compound	system	method	remark	log10 of the rate of passing over the activation barrier in s⁻¹ per available site, gas reactant at 1 Torr, 25 °C	log10 of the rate of passing over the activation barrier in s⁻¹ per available site, gas reactant at 1 Torr, 250 °C	log10 of the rate of passing over the activation barrier in s⁻¹ per available site, gas reactant at 1 Torr, 600 °C
pristine amorphous InGaZnO4 surface	etch step *Zn + *OH + HF(g) → *Zn-F + H2O(g) (HF turning OH into H2O, with its F going to Zn; once the site has reacted with 1 HF), 1.16 nm² cell	transition-state theory on RPBE//r2SCAN+rVV10	not checked against measurements; a barrierless path may exist; one patch of a glass that a learned potential made; the products lie above the transition state; the saddle may be that of another motion	-6.5	-2.7	-0.7